{"formula": "lanthanum cobalt phosphide LaCo2P2", "sg": "P4/nmm, tetragonal", "xc": "r2SCAN", "ε_2^inter(0.5 eV)": 54, "ε_2^inter(0.75 eV)": 32, "ε_2^inter(1 eV)": 21, "ε_2^inter(1.25 eV)": 15, "ε_2^inter(1.5 eV)": 14, "ε_2^inter(2 eV)": 15}
{"formula": "strontium palladium phosphide Sr3PdP4", "sg": "Immm, orthorhombic", "xc": "r2SCAN", "phosphorus electric field gradient (V_zz) [×10²¹ V/m²]": 9.29, "η_Q(P)": 0.77}
{"formula": "Sc-Rh-Pd-Zn compound ScRhPdZn", "sg": "F-43m, cubic", "xc": "r2SCAN", "N(E_F) [per eV per atom]": 0.45}
{"formula": "Ti-Ni-Pd compound TiNi4Pd", "sg": "F-43m, cubic", "xc": "r2SCAN", "elastic shear modulus [GPa]": 101, "elastic modulus (E) [GPa]": 262, "Poisson's ratio": 0.29, "D_calc [g/cm3]": 8.98, "bulk modulus (K) [GPa]": 208, "universal elastic anisotropy (A_U)": 0.03}